crystal, case, functional, remark, energy change on reactant adsorption (adsorbed minus separated) [eV]
α-cristobalite SiO2(101) with 4.9 single silanols per nm², "reaction O-InMe2* + MeNH2 → O-InMe(NHMe)* + CH4 (co-reactant's ligand exchange; following O-H* + InMe3 → O-InMe2* + CH4; the grafted In is bonded to one O and one OH of the surface), 1.63 nm² cell", rev-vdW-DF2//r2SCAN+rVV10, not checked against measurements; includes a rearrangement of the surface, -0.99